First-principles data

When gaseous ZnCl2(NCMe) (name: (acetonitrile)dichlorozinc) is calculated with G0W0@ωB97X-D3(BJ)//ωB97X-D3(BJ) (remark: not checked against measurements), the ionisation energy of occupied level 8, counted from the highest, degenerate levels grouped is 17.5 eV, the ionisation energy of occupied level 9, counted from the highest, degenerate levels grouped is 17.9 eV, the ionisation energy of occupied level 10, counted from the highest, degenerate levels grouped is 19.1 eV, the ionisation energy of occupied level 11, counted from the highest, degenerate levels grouped is 23.4 eV, the ionisation energy of occupied level 12, counted from the highest, degenerate levels grouped is 23.8 eV and the ionisation energy of occupied level 13, counted from the highest, degenerate levels grouped is 26.5 eV.